First-principles data

## AlAg (P4/mmm)
DFT (PBEsol) results
remark: doubtful: it includes the strain energy of another functional's geometry
ΔE_mix vs. Fm-3m Al and Fm-3m Ag: -41.09 meV/atom